Simulation summary

compound; system; functional; remark; result
clean W(110) surface; "reaction Hf(OtBu)4 → C16H35HfO4* + H* (by C-H scission; Hf(OtBu)4 = tetrakis(tert-butoxo)hafnium) at a full inhibitor layer of butanal (bound by butanal → C4H7O* + ½ H2; 4.0 per nm²), less one molecule per cell,, surface cell area 1.48 nm², p = 10 Pa"; transition-state theory on rev-vdW-DF2//r²SCAN+rVV10; "not checked against measurements; assumes that the H is carried off; with estimated vibrations"; "log10(net TOF / s⁻¹) at 150 °C, without competing reactions -6.4; log10(net TOF / s⁻¹) at 250 °C, without competing reactions -6.6; log10(net TOF / s⁻¹) at 350 °C, without competing reactions -6.7"
amorphous Al2O3 with 7.2 OH per nm²; "reaction O-H* + Hf(NMe2)4 → O-Hf(NMe2)3* + HNMe2 (Hf(NMe2)4 = tetrakis(dimethylamido)hafnium) at a full inhibitor layer of bis(dimethylamino)dimethylsilane (bound by SiMe2(NMe2)2 + H* → SiC4H12N* + C2H7N; 1.8 per nm²), 1.11 nm² cell, gas at 10 Pa"; transition-state theory on rev-vdW-DF2//r²SCAN+rVV10; "not checked against measurements; one patch of a glass that a learned potential made; the slab has a lower form; the top may be a constrained point on the way into the layer; with estimated vibrations"; "log10(net TOF / s⁻¹) at 150 °C, without competing reactions -7.5; log10(net TOF / s⁻¹) at 250 °C, without competing reactions -7.4; log10(net TOF / s⁻¹) at 350 °C, without competing reactions -7.3"
amorphous SiO2 with 4.1 OH per nm²; "reaction O-H* + Ru(cymene)(chd) → O-Ru(cymene)(chd·H)* (Ru(cymene)(chd) = (1,3-cyclohexadiene)(p-cymene)ruthenium) at a full inhibitor layer of acetic acid (bound by AcOH + OH* → C2H3O2* + H2O; 3.4 per nm²), less one molecule per cell,, 1.45 nm² cell, gas at 10 Pa"; transition-state theory on HSE06-D3(BJ)//r²SCAN+rVV10; "not checked against measurements; an unconfirmed saddle; one patch of a glass that a learned potential made; the product can fall back, so it assumes a further step that takes 1 s; the slab has a lower form; with estimated vibrations"; "log10(net TOF / s⁻¹) at 150 °C, without competing reactions -15.6; log10(net TOF / s⁻¹) at 250 °C, without competing reactions -15.7; log10(net TOF / s⁻¹) at 350 °C, without competing reactions -15.8"
amorphous HfO2 surface bearing 6.7 OH groups per nm²; "reaction O-H* + Hf(OtBu)4 → O-Hf(OtBu)3* + tBuOH (Hf(OtBu)4 = tetrakis(tert-butoxo)hafnium) at a full inhibitor layer of butylphosphonic acid (bound by BuPO3H2 + OH* → PC4H10O3* + H2O; 3.3 per nm²), surface cell area 1.19 nm², p = 10 Pa"; transition-state theory on r²SCAN+rVV10; "not checked against measurements; crowded by its periodic images; from a constrained structure, not a true saddle; one patch of a glass that a learned potential made; other bonds change too; the final products' energy is unknown; with estimated vibrations"; "log10(net TOF / s⁻¹) at 150 °C, without competing reactions -78.2; log10(net TOF / s⁻¹) at 250 °C, without competing reactions -64.9; log10(net TOF / s⁻¹) at 350 °C, without competing reactions -55.8"
clean (100)-oriented TiN surface; "reaction Ru(EtCp)2 → C14H17Ru* + H* (by C-H scission, on the surface's metal atoms; Ru(EtCp)2 = bis(ethylcyclopentadienyl)ruthenium) at a full inhibitor layer of butylphosphonic acid (bound by BuPO3H2 → PC4H10O3* + ½ H2; 5.6 per nm²), surface cell area 1.78 nm², p = 10 Pa"; transition-state theory on rev-vdW-DF2//r²SCAN+rVV10; "not checked against measurements; a surface atom is drawn up, over an unknown barrier; from a constrained structure, not a true saddle; its electronic state is in doubt; the final products' energy is unknown; with estimated vibrations"; "log10(net TOF / s⁻¹) at 150 °C, without competing reactions -115.7; log10(net TOF / s⁻¹) at 250 °C, without competing reactions -93.8; log10(net TOF / s⁻¹) at 350 °C, without competing reactions -78.8"
bare Ru(0001); "reaction Ru(tmm)(CO)3 → Ru(tmm)(CO)2* + CO* (Ru(tmm)(CO)3 = tricarbonyl(trimethylenemethane)ruthenium) at a full inhibitor layer of methanesulfonic acid (bound by MeSO3H → CH3SO3* + ½ H2; 5.7 per nm²), 1.57 nm² cell, gas at 10 Pa"; transition-state theory on rev-vdW-DF2//r²SCAN+rVV10; "not checked against measurements; a structure isn't fully relaxed; an inhibitor lifts off the surface, over an unknown barrier; from a constrained structure, not a true saddle; includes a rearrangement of the surface; the final products' energy is unknown; the inhibitors move aside, over an unknown barrier; with estimated vibrations"; "log10(net TOF / s⁻¹) at 150 °C, without competing reactions -53.8; log10(net TOF / s⁻¹) at 250 °C, without competing reactions -43.8; log10(net TOF / s⁻¹) at 350 °C, without competing reactions -36.9"
clean Mo(110) surface; "reaction Mo(MeCp)(CO)2(NO) → O* + C8H7MoNO2* (Mo(MeCp)(CO)2(NO) = dicarbonyl(methylcyclopentadienyl)(nitrosyl)molybdenum) at a full inhibitor layer of (dimethylamino)trimethylsilane (bound by SiMe3(NMe2) → SiC5H14N* + ½ H2; 2.0 per nm²), less one molecule per cell,, surface cell area 1.54 nm², p = 10 Pa"; transition-state theory on rev-vdW-DF2//r²SCAN+rVV10; "not checked against measurements; an unconfirmed saddle; with estimated vibrations"; "log10(net TOF / s⁻¹) at 150 °C, without competing reactions 4.2; log10(net TOF / s⁻¹) at 250 °C, without competing reactions 4.2; log10(net TOF / s⁻¹) at 350 °C, without competing reactions 4.1"
amorphous Si3N4 with 4.3 NH2 and 4.3 NH per 100 Å² of surface; reaction SiMe2Cl2 → SiC2H6Cl* + Cl* (SiMe2Cl2 = dichlorodimethylsilane), surface cell area 1.16 nm², p = 10 Pa; transition-state theory on HSE06-D3(BJ)//r²SCAN+rVV10; "r2SCAN+rVV10 missed its lab check on sticking probabilities; its edge-sharing tetrahedra may be unusually reactive; one patch of a glass that a learned potential made; the product can fall back, so it assumes a further step that takes 1 s; the slab has a lower form; with estimated vibrations"; "log10(net TOF / s⁻¹) at 150 °C, without competing reactions -3.2; log10(net TOF / s⁻¹) at 250 °C, without competing reactions -4.5; log10(net TOF / s⁻¹) at 350 °C, without competing reactions -6.0; log10(net TOF / s⁻¹) at 450 °C, without competing reactions -7.1"
bare Si(100), with buckled dimers (p(2×2)); reaction Ge2H6 → GeH2(GeH3)* + H*, 1.18 nm² cell, gas at 10 Pa; transition-state theory on HSE06-D3(BJ)//r²SCAN+rVV10; "r2SCAN+rVV10 missed its lab check on sticking probabilities; a lower path may exist; with estimated vibrations"; "log10(net TOF / s⁻¹) at 150 °C, without competing reactions 4.3; log10(net TOF / s⁻¹) at 250 °C, without competing reactions 4.3; log10(net TOF / s⁻¹) at 350 °C, without competing reactions 4.2; log10(net TOF / s⁻¹) at 450 °C, without competing reactions 4.2"
amorphous TiO2 with 4.1 OH per nm²; reaction O-H* + Mo(MeCp)(CO)2(NO) → O-Mo(CO)2(NO)* + MeCpH (Mo(MeCp)(CO)2(NO) = dicarbonyl(methylcyclopentadienyl)(nitrosyl)molybdenum), 1.46 nm² cell, gas at 10 Pa; transition-state theory on HSE06-D3(BJ)//r²SCAN+rVV10; "r2SCAN+rVV10 missed its lab check on sticking probabilities; one patch of a glass that a learned potential made"; "log10(net TOF / s⁻¹) at 150 °C, without competing reactions -3.3; log10(net TOF / s⁻¹) at 250 °C, without competing reactions -2.1; log10(net TOF / s⁻¹) at 350 °C, without competing reactions -1.5; log10(net TOF / s⁻¹) at 450 °C, without competing reactions -1.3"
bare C54-TiSi2(001) slab; "reaction MoCl5 → MoCl4* + Cl* at a full inhibitor layer of pyridine (bound by pyridine → C5H4N* + H*; 3.8 per nm²), less one molecule per cell,, surface cell area 1.57 nm², p = 10 Pa"; transition-state theory on rev-vdW-DF2//r²SCAN+rVV10; "not checked against measurements; other bonds change too; the inhibitors move aside, over an unknown barrier; the slab has a lower form; with estimated vibrations"; "log10(net TOF / s⁻¹) at 250 °C, without competing reactions 4.1; log10(net TOF / s⁻¹) at 400 °C, without competing reactions 4.1; log10(net TOF / s⁻¹) at 550 °C, without competing reactions 4.0"